Y₃NiIn₂Ga₃ (space group P6̄2m)
functional: r²SCAN
remark: metallic, and in good metals electrons carry most of the heat
ratio of bulk modulus to shear modulus: 1.76
longitudinal acoustic velocity: 4.45 km s⁻¹
shear wave velocity: 2.53 km s⁻¹
v_m: 2.81 km s⁻¹
Debye temperature: 302 K
κ_ph,min: 0.69 W m⁻¹ K⁻¹

Sc₄PdAl₃ (space group P4/mmm)
functional: r²SCAN
remark: metallic, and in good metals electrons carry most of the heat
ratio of bulk modulus to shear modulus: 2.03
longitudinal acoustic velocity: 6.07 km s⁻¹
shear wave velocity: 3.31 km s⁻¹
v_m: 3.69 km s⁻¹
Debye temperature: 413 K
κ_ph,min: 1.0 W m⁻¹ K⁻¹

Ti5VPt2 (space group P-4m2)
functional: r²SCAN
remark: metallic, and in good metals electrons carry most of the heat
ratio of bulk modulus to shear modulus: 2.12
longitudinal acoustic velocity: 5.40 km s⁻¹
shear wave velocity: 2.91 km s⁻¹
v_m: 3.25 km s⁻¹
Debye temperature: 387 K
κ_ph,min: 1.0 W m⁻¹ K⁻¹

CdZnTeSe (space group P3m1)
functional: r2SCAN+rVV10
ratio of bulk modulus to shear modulus: 2.82
longitudinal acoustic velocity: 3.60 km s⁻¹
shear wave velocity: 1.77 km s⁻¹
v_m: 1.99 km s⁻¹
Debye temperature: 194 K
κ_ph,min: 0.43 W m⁻¹ K⁻¹

Ca₂HfSnO₆ (space group P2₁/c)
functional: r²SCAN
ratio of bulk modulus to shear modulus: 1.77
longitudinal acoustic velocity: 6.88 km s⁻¹
shear wave velocity: 3.91 km s⁻¹
v_m: 4.34 km s⁻¹
Debye temperature: 557 K
κ_ph,min: 1.5 W m⁻¹ K⁻¹

Rh₅Zn (space group C2/m)
functional: r²SCAN
remark: metallic, and in good metals electrons carry most of the heat
ratio of bulk modulus to shear modulus: 2.13
longitudinal acoustic velocity: 5.88 km s⁻¹
shear wave velocity: 3.16 km s⁻¹
v_m: 3.53 km s⁻¹
Debye temperature: 439 K
κ_ph,min: 1.2 W m⁻¹ K⁻¹

alpha-KErW₂O₈
functional: r²SCAN
ratio of bulk modulus to shear modulus: 2.40
longitudinal acoustic velocity: 4.71 km s⁻¹
shear wave velocity: 2.44 km s⁻¹
v_m: 2.73 km s⁻¹
Debye temperature: 346 K
κ_ph,min: 0.97 W m⁻¹ K⁻¹

LaScHfIr₂ (space group I4̄m2)
functional: r²SCAN
remark: metallic, and in good metals electrons carry most of the heat
ratio of bulk modulus to shear modulus: 12.8
longitudinal acoustic velocity: 3.49 km s⁻¹
shear wave velocity: 0.93 km s⁻¹
v_m: 1.06 km s⁻¹
Debye temperature: 112 K
κ_ph,min: 0.38 W m⁻¹ K⁻¹